Task: estimate the rev-vdW-DF2 result for an adlayer of NH3 on Si-terminated HfSi(210) (axes b < c < a) (1.07 nm² cell).
Answer: work function at an adsorbate density of 6.5 nm⁻² 2.12 eV, mean net charge per adsorbate from Bader analysis, coverage 6.5 per nm² -0.09 e, work function at an adsorbate density of 7.5 nm⁻² 2.17 eV and mean net charge per adsorbate from Bader analysis, coverage 7.5 per nm² -0.10 e

Task: estimate the r²SCAN+rVV10 result for the reaction Ru(tmm)(CO)3 → Ru(tmm)(CO)2* + CO (Ru(tmm)(CO)3 = tricarbonyl(trimethylenemethane)ruthenium) at a full inhibitor layer of pyridine (bound by pyridine + H* → C5H6N*; 1.4 per nm²), less one molecule per cell, on amorphous TiO2 with 4.1 OH per nm² (1.46 nm² cell) (remark: an unconfirmed saddle; one patch of a glass that a learned potential made).
Answer: Ru–O distance of the forming or breaking bond in the activated complex 2.73 Å and Ru–C distance of the forming or breaking bond in the activated complex 2.68 Å

Task: estimate the PBEsol result for polar orthorhombic (Pca21) HfO2 with Sc on 6.25% of the cation sites and compensating vacancies on 1.56% of the O sites ((111) film at +2% biaxial strain, one quasi-random Hf30Sc2O63 cell) (remark: not checked against measurements).
Answer: a-axis lattice constant 5.264 Å, b-axis length 5.055 Å and lattice parameter c 5.090 Å

Q: What does r²SCAN+rVV10 give for ZnO (wurtzite), In content 4.17% of cation sites, compensating cation vacancies 2.08% of cation sites (σ = 0, single SQS configuration, Zn<sub>45</sub>In<sub>2</sub>O<sub>48</sub>) (remark: not checked against measurements)?
A: The clamped static relative permittivity perpendicular to the c axis is 8.95 and the static dielectric constant parallel to c at constant strain, ε<sub>∥</sub>^S is 11.05.

Q: What does r2SCAN give for an In atom (bonded to 6 O; 3.84 Å from the defect) at an O vacancy holding one H (charge -1; as H on metal; the missing O was bonded to 2 In and 2 Zn; nearest metals In at 1.3 Å, In at 1.7 Å, In at 2.8 Å, Zn at 3.8 Å and Ga at 3.8 Å) in amorphous InGaZnO_x (In/Ga/Zn molar ratio 3/1/2) (remark: not checked against measurements; a learned potential made the glass; metals trap two of the electrons, and in HSE06 such forms are almost never as stable as charge +1; without the cell's charged background, about 0.2 eV higher per unit of positive charge; with the core hole its sign may differ)?
A: The initial-state In 1s core-level shift (CLS) from the mean In binding energy in the defect-free film is -0.03 eV and the change in the atom's initial-state In 1s binding energy on introducing the defect is 0.09 eV.

Task: estimate the ωB97M-V/SMD//B3LYP-D4 result for the fourth transition state in the aqueous cleavage of the Si-O bond of SiF3-OB(OH)2 (a cluster model of borosilicate glass) by H3PO4 (3 further explicit waters, etchant at 1 mol/L, associative path; at this point: H transfer).
Answer: Si–O(leaving group) Wiberg bond index 0.32, IAO charge on the central Si atom 1.97 e and IAO charge on the leaving O -0.66 e

Q: What does B2GP-PLYP-D3(BJ)//ωB97X-D3(BJ) give for dissociative electron attachment to gas-phase ScOBr yielding ScBr⁻ + O (remark: not checked against measurements)?
A: The thermodynamic threshold energy at 0 K is 6.04 eV.

Q: What does rev-vdW-DF2 give for an ordered monolayer of the amine C12H27N (R-NH2 → RNH2*, R = dodecyl) on pristine (0001) facet of Ru (remark: this kind of calculation missed its lab check)?
A: The optimal packing density among 3.97, 4.54 and 5.29 (lowest energy per molecule) is 3.97 molecules/nm².

Q: What does PBE0-D3(BJ) give for the gas-phase reaction Ta(NtBu)Me3 → Ta(NtBu)Me2 + Me?
A: The DH_298 (bond dissociation enthalpy) is 333.3 kJ mol⁻¹ and the reaction entropy at 298 K and 1 bar is 164 J/(mol K).

Q: What does r²SCAN-D4//PBE0-D3(BJ) give for the gas-phase reaction RhI3 → RhI2 + I (remark: not checked against measurements; a ground state's spin is unsure)?
A: The enthalpy of reaction at 298 K is 176.5 kJ mol⁻¹.

Q: What does ωB97M-V without VV10//ωB97X-D3(BJ) give for gaseous Zn(CH2tBu)Cl (name: chloro(neopentyl)zinc) (remark: not checked against measurements)?
A: The static isotropic electronic polarizability α<sub>iso</sub> is 15.2 Å³.

Task: estimate the PBE0-D3(BJ) on r²SCAN+rVV10 geometries result for the reaction Si-H + HF → Si-F + H2 of one molecule with one Si-H bond in hydrogenated a-SiC containing 42 atom % H (Si<sub>40</sub>C<sub>44</sub>H<sub>60</sub> supercell) (at one 1.5 Å Si–H bond selected for a low product energy, attacked Si coordinated by 1 H and 3 C, leaving H by 1 Si) (remark: not checked against measurements; the glass is a bond-switching model).
Answer: energy of the pre-reaction complex relative to the gas-phase molecule and the bare glass -0.36 eV